| crystal | symmetry | theory | result |
|---|---|---|---|
| Na3Ag(CO3)2 | C2/m | r²SCAN | hole mass (along b) 0.63 m_e; hole mass (along c) 6.9 m_e |
| FeGeF6 | P-1 | r²SCAN+U | hole mass (along [1−10]) 23 m_e |
| ordered Rb0.5Na0.5CoCl4 | P1 | r²SCAN+U+rVV10 | hole mass (at 13° from [111]) 7.0 m_e; hole mass (at 13° from a) 17 m_e; hole mass (at 30° from [01−1]) 47 m_e |
| Fr4AmO5 | C2 | r²SCAN | hole mass (along a) 8.3 m_e; hole mass (along b) 36 m_e |
| Cs5PuO6 | C2/m | r²SCAN | hole mass (along [101]) 1.8 m_e; hole mass (along b) 2.3 m_e; hole mass (at 2° from [10−1]) 4.5 m_e |
| MnH2S2 | C2/m | r²SCAN+rVV10 | hole mass (along a) 0.30 m_e; hole mass (along b) 0.58 m_e |
| Zn2MnWO6 | P21/c | r²SCAN+U | hole mass (along b) 1.9 m_e; hole mass (at 17° from the normal to the bc plane) 16 m_e; hole mass (at 17° from c) 23 m_e |
| Li3CuB3O7 | P-1 | r²SCAN | hole mass (at 2° from c) 14 m_e; hole mass (at 18° from b) 40 m_e |
| Gd3AlS6 | Cmc21 | r²SCAN | hole mass (along c) 0.62 m_e; hole mass (along a) 7.1 m_e; hole mass (along b) 13 m_e |
| C8H9ClN4O | P-1 | r²SCAN+rVV10 | hole mass (at 12° from [011]) 4.3 m_e; hole mass (along [01−1]) 8.6 m_e; hole mass (at 7° from the normal to the bc plane) 34 m_e |
| C15H13FN2O | C2 | r²SCAN+rVV10 | hole mass (along b) 1.4 m_e |
| Ba4PbSe5 | I4 | r²SCAN+rVV10 | hole mass (in the ab plane) 5.3 m_e; hole mass (along c) 0.77 m_e |